Simulation summary

compound	case	method	remark	Hf 4f7/2 CLS relative to the substrate component [eV]
monoclinic HfO2 (-111) surface after fluorination (18.3 × 10¹⁴ F atoms/cm²)	surface Hf atom (bonded to 3 O and 4 F, and to O of the adsorbate; 2.1 Å below the adsorbate-free surface's top heavy atom) beside intact adsorbed acetic acid, coverage 0.76 per nm²	PBEsol ΔSCF on r2SCAN+rVV10 geometries	its lab check passed, but had no case like this; the surface is metastable, as it has a lower form; a bond of the surface opens; less sure for a transition metal in a compound	0.99